Simulation summary

According to r²SCAN+rVV10, a substrate-free Hf$_{0.5}$Zr$_{0.5}$O$_{2}$ film with a thickness of 8 cation layers, cut parallel to the (110) plane of the polar Pca21 crystal (polarization along c, alternating Hf and Zr planes, 3 O per 37 Å² cell on each surface replaced by 2 F each) (remark: not checked against measurements; it may have no barrier to the lower form; only metastable) has a polar displacement at the film center normalized to the bulk value (along the bulk polar direction) of 88 %, a magnitude of the lateral cation–anion polar displacement at the film's mid-thickness of 0.255 angstrom and a size of the out-of-plane polar shift between the cation and anion sublattices in the middle of the film of 0.000 angstrom.